At the GGA-PBEsol level, In3GaAl2N3AsP2 in P1 shows an enthalpy of formation of -0.2 eV atom⁻¹.

According to HSE, the (010) surface of Ca5MgS6 in C2/m (5.9 Å film) has an ionisation energy of 4.5 eV.

At the PET-MAD-S 1.6 (machine-learned potential) level, a Na_Pb center in rocksalt lead selenide in Fm-3m (on 1 of 16 sublattice sites) shows an energy of substitution of -1.2 eV.

According to GGA-PBEsol, Ba substituting for K in CsKO2 in C2/c (1 in 8) has an energy of substitution of -0.4 eV.

At the GGA-PBEsol level, a slab cut parallel to the (110) plane of Zr3Fe2Rh (approx. thickness: 9 Å, orientation: {110} (parent cubic basis), substitution: Ru for outermost Fe) shows a density of states N(E) averaged over approximately EF ± 0.2 eV of 0.648 states/eV per atom.

According to rVV10, a Va_S× center (site 6 of 6) in HfZrPtS6 in P3m1 (supercell size: 36 atoms) (remark: doubtful: the moment doesn't fit the electron count, so bands are partly filled on this k-mesh) has a theoretical widest DOS gap near the Fermi level EF of 0.299 eV and a theoretical occupied-unoccupied gap of 0.000 eV.

According to r²SCAN, InAlN2 in P3m1 has an average volume per atom of 13 Å³ per atom.

According to LDA, Cd2MnHgTe4 in Pmm2 has a theoretical widest DOS gap near the Fermi level EF of 0.495 eV and a theoretical occupied-unoccupied gap of 0.495 eV.

At the MACE-MPA-0 (machine-learned potential) level, a S_O center in Zr3Al2O in P4_132 (on 1 of 4 sublattice sites) shows an energy of substitution of 2.8 eV.

At the PET-OMat-S (machine-learned potential) level, AlGa2Si3P3 in Cm shows a vL (polycrystal) of 7.013 km s⁻¹, an aggregate shear-wave velocity VS of 4.138 km s⁻¹ and a ΘD (elastic) of 496.7 K.

According to GGA-PBEsol, Ta2BP in P63/mmc (remark: without LO-TO splitting) has a maximum zone-center phonon frequency (no LO-TO splitting) of 666 cm⁻¹.

At the PBEsol+DMFT level, an Ir_Co center in Mn2CoZn in P4mm (on 1 of 8 sublattice sites) shows a largest long-lived d-shell local moment in the paramagnetic state of 2.099 Bohr magnetons and a max. d-shell μ_inst of 2.776 Bohr magnetons.

At the vdW-DF-cx level, an atomically thin sheet of CaTlI3 in P2_1/m (2 ML) shows a harmonic average of the effective mass of holes over crystal directions of 1.253 m_e.

According to v2-sregTM, Mg substituting for Ti in TiCu2 in Fd-3m (1 in 8) has a density of states N(E) averaged over approximately EF ± 0.4 eV of 0.947 states/eV per atom, a DOS spin polarization near EF of 21.09 %, a M_tot per cell of 10.8 Bohr magnetons and a max. atomic spin moment ms of 1.034 Bohr magnetons.

According to HSE, Na substituting for Bi in rhombohedral Bi2Se3 in R-3m (1 in 14) has a theoretical widest DOS gap near the Fermi level EF of 0.927 eV and a theoretical occupied-unoccupied gap of 0.000 eV. Experiment gives undoped Bi2Se3 (tetradymite, R-3m) a band gap of 0.27 eV (298 K).

According to MACE-MPA-0 (machine-learned potential), Co2Hf3Si4 in C2/m has an arithmetic mean of the Voigt and Reuss shear moduli of 93.38 GPa, a VRH-averaged elastic modulus E of 237.7 GPa, a polycrystalline Poisson's ratio ν (Hill average) of 0.273, a vL (polycrystal) of 5.625 km s⁻¹, an aggregate shear-wave velocity VS of 3.145 km s⁻¹ and a ΘD (elastic) of 423.0 K.